MACE-MPA-0 (machine-learned potential) run on CaNiRuSi2 in I-4m2, on the lattice of CaPdRuSi2 finished: min. optical phonon freq. at Γ (imag. as negative) = 135.8 cm^-1
DFT-PBEsol run on Ta2Nb3C2N3 in P-6m2, No. 187 finished: resistivity ρ at 300 K = 28.9 micro-ohm cm
PBEsol+SOC run on L10 PtPd in P4/mmm, on the lattice of MnPd finished: density of states within about 0.4 eV of the Fermi energy = 1.112 states/eV per atom
DFT-PBEsol run on MgNiP in P-6m2, No. 187 finished: min. optical phonon freq. at Γ (imag. as negative) = 203.5 cm^-1, phonon-limited basal-plane resistivity at 300 K = 8.748 micro-ohm cm, phonon contribution to the c-axis resistivity at 300 K = 20.29 micro-ohm cm, electron-phonon coupling constant λ = 0.365, electron MFP at 300 K = 9.355 nm